{"formula": "SiClI(ads) → SiI(ads) + Cl(ads) on Si-terminated tetragonal MoSi2(112)", "xc": "rev-vdW-DF2", "remark": "this method missed its lab check", "reaction barrier measured from the adsorbed reactant [eV]": 0.28}